DFT results

According to HSE12, Ca2CrO3Cl [P4/nmm] has a net magnetic moment μ of 0.43 μ_B/atom. According to DFT (PBEsol), Nb2Fe3Ni4 [C2/m] has a net magnetic moment μ of 0.66 μ_B/atom. According to HSE06 hybrid DFT, Sn2MnTe4 [C2/m] (120° spiral spin structure) has a net magnetic moment μ of 0.00 μ_B/atom. At the HSE06 hybrid DFT level, CrCdO6I [P-31c] (spins ferromagnetic) shows a net magnetic moment μ of 0.33 μ_B/atom. At the DFT (PBEsol) level, Ta3Ni [Pm-3n] (fixed Ta3Ru cell) shows a net magnetic moment μ of 0.00 μ_B/atom. As measured, GdTiO3 (Pnma) has a saturation moment per atom of 1.16 μB (at high field, magnetization). According to HSE06 hybrid DFT, GdTiO3 [P6_3/mmc] (remark: doubtful: the run may have ended in a false, metastable or unconverged electronic or spin state) has a net magnetic moment μ of 1.40 μ_B/atom. According to DFT-LDA, Cr3Pt5 [P4/mmm] (fixed V3Pt5 cell) has a net magnetic moment μ of 0.07 μ_B/atom. At the WC level, TaCo6Ti5 [Cmmm] (at 20 GPa) shows a net magnetic moment μ of 0.00 μ_B/atom.